formula; symmetry; case; theory; remark; result
Rb2KInBr4; P2/m; +1% uniaxial strain along [001]; GGA-PBEsol; -; "strain-induced change in total energy 0.151 meV per atom; axial stress under uniaxial loading (tensile positive) 0.131 GPa"
MgZrZn; P4/nmm; -; GGA-PBEsol; -; "DOS within ~0.2 eV of EF 0.556 states/eV per atom; GH 38.24 GPa; VRH-averaged elastic modulus E 97.08 GPa; second-order elastic constant C11 125.0 GPa; second-order elastic constant C12 32.22 GPa; second-order elastic constant C13 57.56 GPa"
TiGeSi2O8; Immm, #71; (001) plane strained biaxially by -1.6%; r²SCAN+D3(BJ); without LO-TO splitting; highest optical phonon frequency at Γ 945 cm-1
InAuGeO4; I-4, #82; in the unit cell of AgInGeO4; r²SCAN; -; DOS within ~0.2 eV of EF 0.344 states/eV per atom
PbTe3; P4/mmm, #123; in the unit cell of SnTe3; r²SCAN; doubtful: the k-mesh, or the interpolation on it, may be too coarse; "DOS within ~0.2 eV of EF 0.398 states/eV per atom; average vF 11.34 10⁵ m/s"
Mo4HfSc; F-43m, #216; under 2.5 GPa pressure; HSE06; -; DOS within ~0.2 eV of EF 0.583 states/eV per atom
AgFeBa2O6; Fm-3m, #225; -; GGA-PBEsol; not the ground state; bulk modulus B0 126 GPa
Ge3Si6C; Cm, #8; -; r²SCAN; -; volume 19 Å³ per atom
LaPdGa6; P4/mmm; -; HSEsol; -; calculated bandgap 0.0 eV
Ti2CuGe; P4/mmm; -; rSCAN; -; "DOS within ~0.2 eV of EF 0.922 states/eV per atom; average vF 2.688 10⁵ m/s"
CaZn4Se4Te; Imm2; +3% shear strain between [100] and [010]; GGA-PBEsol; -; calculated lowest direct bandgap 1.003 eV
Mg2ZnO3; P-6m2; -; AM05; doubtful: it includes the strain energy of another functional's geometry; E_f -2.2 eV/atom